Simulation summary

At the r²SCAN level, ZnGe5As2 (P-4m2) (temperature: 150) shows a four-phonon scattering rate of heat-carrying phonons normalized to their total rate at 150 K (Boltzmann equation, r2SCAN functional) of 4.0 % and a MFP below which phonons contribute 50% of κ_lat at 150 K (r²SCAN, BTE) of 619.0 nm.